Simulation summary

PET-OMAD-S (machine-learned potential) predicts that Sn2Si5 (space group R3m) has a formation energy of 0.14 eV atom⁻¹.
PBE gives Si a Poisson's ratio (Hill) of 0.212, a HV (empirical estimate) of 9.607 GPa, a longitudinal wave velocity of the polycrystalline aggregate of 8.728 km s⁻¹, a S-wave velocity of the polycrystalline material of 5.274 km s⁻¹ and an elastic-constant Debye temperature TD of 635.4 K. When Si (Fd-3m) is measured, the Poisson's ratio is 0.279, the Knoop hardness is 1150 kgf/mm², or 11.28 GPa (cubic, 298 K), the longitudinal speed of sound is 9.04 km/s, the transverse speed of sound is 5.33 km/s and the Debye temperature is 658 K (value at 0 K).
PBE predicts that SnSiO₄ (space group Cmmm) ((001) plane strained biaxially by -3%, remaining dimensions unchanged) has a theoretical minimum direct band gap of 2.607 eV.
GLLB-SC gives moissanite-6H (SiC) (under biaxial strain of +1.5% in the (0001) plane) an effective mass of electrons of 0.47 m_e. In experiments on unstrained SiC (6H, P63mc), the electron mass is 0.69 m_e.
revPBE+D3(BJ) predicts that Cd2ZnSeTe2 (space group P3m1) has a formation energy of -0.26 eV atom⁻¹.
LDA+SOC predicts that HfSiP₂I₂ (space group Pm) (at 0.5 gigapascals) has a near-Fermi-level density of states (DOS, window half-width ≈ 0.2 eV) of 0.192 states/eV per atom.
r2SCAN gives Si₂GeSn (space group P4̄m2) (under biaxial strain of +1% in the (110) plane) (remark: without LO-TO splitting) a top zone-centre optical mode of 376 1/cm.
MACE-MPA-0 (machine-learned potential) gives Mn₃Ni₃Sn₂ (space group Pm) a formation energy of -0.08 eV atom⁻¹.